Calculated properties

Task: estimate the ωB97M-V//r2SCAN+rVV10 result for the reaction O-[C4H12NSi]* + HfI4 → O-HfI3* + [C4H12NSi]I at a full inhibitor layer of bis(dimethylamino)dimethylsilane (bound by SiMe2(NMe2)2 + H* → SiC4H12N* + C2H7N; 2.1 per nm²) on amorphous SiO2 surface with an OH density of 4.1 nm⁻² (1.45 nm² cell) (remark: not checked against measurements; one patch of a glass that a learned potential made; the slab has a lower form).
Answer: transition-state energy (relative to the separated reactants) 0.70 eV, activation barrier (from the adsorbed state) 1.83 eV, reaction energy (from the separated reactants to the adsorbed products) 0.23 eV and reaction energy (from the separated reactants to the separated products) 0.13 eV